Within DFT (PBEsol), randomly distributed substitutional Zn on Ru sites in Ru-Al compound RuAl in Pm-3m (c = 2.8/100 per lattice site, or 6% relative to Ru sites only) is found to have a typical distance from Zn to the nearest Zn of 4.68 Å, a typical distance from Zn to the nearest Ru of 2.86 Å, a typical distance from Zn to the nearest Al of 2.65 Å, a typical distance from Ru to the nearest Ru of 2.96 Å, a typical distance from Ru to the nearest Al of 2.54 Å and a typical distance from Al to the nearest Al of 2.90 Å.